Simulation summary

Q: What does r2SCAN give for Hf3NiPdAuAl3 [P-6]?
A: The electrons per atom (filled shells, Au 5d) is 9.4, the band centre from the Fermi level (filled shells, Au 5d) is -6.01 eV, the electrons per atom (filled shells, Al 3p) is 2.5 and the band centre from the Fermi level (filled shells, Al 3p) is -3.30 eV.

Task: estimate the r2SCAN result for monoclinic GaRuLa$_2$ [#11].
Answer: electrons per atom (filled shells, La 5d) 2.2, band centre from the Fermi level (filled shells, La 5d) -1.74 eV, electrons per atom (filled shells, La 4f) 0.2, band centre from the Fermi level (filled shells, La 4f) -1.41 eV, electrons per atom (filled shells, Ru 4d) 7.4 and band centre from the Fermi level (filled shells, Ru 4d) -1.87 eV

Task: estimate the r2SCAN result for orthorhombic AlCo$_4$La [#65].
Answer: electrons per atom (filled shells, Al 3p) 2.5 and band centre from the Fermi level (filled shells, Al 3p) -3.01 eV

Q: What does r2SCAN give for MgInSn4 [C2/m]?
A: The electrons per atom (filled shells, Sn 5p) is 2.6 and the band centre from the Fermi level (filled shells, Sn 5p) is -2.99 eV.

Q: What does r²SCAN+rVV10 give for tetragonal ordered K$_{0.5}$Na$_{0.5}$InBr$_4$ [#119]?
A: The electrons per atom (filled shells, K 3p) is 6.0, the band centre from the valence band top (filled shells, K 3p) is -11.57 eV, the electrons per atom (filled shells, In 5s) is 0.9, the band centre from the valence band top (filled shells, In 5s) is -5.52 eV, the electrons per atom (filled shells, In 5p) is 1.4 and the electrons per atom (filled shells, Br 4p) is 5.4.

Task: estimate the r2SCAN result for ThCr2Si2-type Pd$_2$BaAs$_2$.
Answer: electrons per atom (filled shells, Ba 5p) 6.0, band centre from the Fermi level (filled shells, Ba 5p) -13.26 eV, electrons per atom (filled shells, Pd 4d) 9.3, band centre from the Fermi level (filled shells, Pd 4d) -3.05 eV, electrons per atom (filled shells, As 4s) 1.7 and band centre from the Fermi level (filled shells, As 4s) -11.17 eV

Task: estimate the r²SCAN+U result for Cu3PtO6 [P1].
Answer: electrons per atom (filled shells, Cu 3d) 9.1, band centre from the Fermi level (filled shells, Cu 3d) -4.20 eV, electrons per atom (filled shells, Pt 5d) 7.4, band centre from the Fermi level (filled shells, Pt 5d) -4.28 eV, electrons per atom (filled shells, O 2p) 5.0 and band centre from the Fermi level (filled shells, O 2p) -3.72 eV

Q: What does r²SCAN+rVV10 give for tetragonal AlBiSCl$_4$ [#82]?
A: The electrons per atom (filled shells, Cl 3p) is 5.5 and the band centre from the valence band top (filled shells, Cl 3p) is -1.94 eV.

Q: What does r²SCAN+U give for GdIG (Fe$_5$Gd$_3$O$_{12}$)?
A: The electrons per atom (filled shells, Gd 5d) is 1.2, the band centre from the valence band top (filled shells, Gd 5d) is -3.13 eV, the electrons per atom (filled shells, Gd 4f) is 7.1, the band centre from the valence band top (filled shells, Gd 4f) is -2.72 eV, the electrons per atom (filled shells, Fe 3d) is 5.7 and the band centre from the valence band top (filled shells, Fe 3d) is -5.24 eV.

Q: What does r²SCAN+rVV10 give for monoclinic FrAsH [#12]?
A: The electrons per atom (filled shells, As 4s) is 1.7, the band centre from the valence band top (filled shells, As 4s) is -10.73 eV, the electrons per atom (filled shells, As 4p) is 3.9, the band centre from the valence band top (filled shells, As 4p) is -2.88 eV, the electrons per atom (filled shells, H 1s) is 0.9 and the band centre from the valence band top (filled shells, H 1s) is -5.98 eV.

Task: estimate the r2SCAN result for rhombohedral Sc$_5$La [#155].
Answer: electrons per atom (filled shells, La 5d) 3.1, band centre from the Fermi level (filled shells, La 5d) -1.17 eV, electrons per atom (filled shells, La 4f) 0.1, band centre from the Fermi level (filled shells, La 4f) -0.47 eV, electrons per atom (filled shells, Sc 3d) 1.8 and band centre from the Fermi level (filled shells, Sc 3d) -0.81 eV

Q: What does r2SCAN give for hexagonal SnRh [#194]?
A: The electrons per atom (filled shells, Rh 4d) is 8.5, the band centre from the Fermi level (filled shells, Rh 4d) is -2.43 eV, the electrons per atom (filled shells, Sn 5s) is 1.4, the band centre from the Fermi level (filled shells, Sn 5s) is -7.64 eV, the electrons per atom (filled shells, Sn 5p) is 2.4 and the band centre from the Fermi level (filled shells, Sn 5p) is -3.31 eV.

Q: What does r2SCAN give for cubic InCu$_6$O$_8$ [#225]?
A: The electrons per atom (filled shells, O 2p) is 5.0 and the band centre from the Fermi level (filled shells, O 2p) is -4.26 eV.

Task: estimate the r2SCAN result for Mo6Fe6C [Fd-3m].
Answer: electrons per atom (filled shells, Mo 4d) 5.2, band centre from the Fermi level (filled shells, Mo 4d) -2.68 eV, electrons per atom (filled shells, Fe 3d) 6.7, band centre from the Fermi level (filled shells, Fe 3d) -2.79 eV, electrons per atom (filled shells, C 2p) 3.2 and band centre from the Fermi level (filled shells, C 2p) -4.98 eV

Q: What does r²SCAN+U give for triclinic Fe$_2$Mg$_3$O$_5$ [#2]?
A: The electrons per atom (filled shells, Fe 3d) is 6.2, the band centre from the valence band top (filled shells, Fe 3d) is -3.64 eV, the electrons per atom (filled shells, O 2p) is 5.4 and the band centre from the valence band top (filled shells, O 2p) is -4.22 eV.

Q: What does r²SCAN+rVV10 give for triclinic C$_{12}$H$_{12}$Eu$_2$O$_{16}$ [#2]?
A: The electrons per atom (filled shells, C 2p) is 2.3, the band centre from the valence band top (filled shells, C 2p) is -5.12 eV, the electrons per atom (filled shells, O 2p) is 4.7 and the band centre from the valence band top (filled shells, O 2p) is -3.19 eV.